According to PBEsol, a neutral Br vacancy (VBr) (site 3 of 3) in BiBr₅Sr₄ in C2/m, monoclinic (periodic cell with 30 atoms) has a total spin moment m_s of the cell of 1 μ_B and a largest local spin magnetic moment μ_spin of 0.055 μ_B.
According to DD-RSH-CAM, neutral interstitial H (Hᵢ) in GeSi₁₁ in R3, rhombohedral (periodic cell with 48 atoms) (remark: doubtful) has a total spin moment m_s of the cell of 1 μ_B.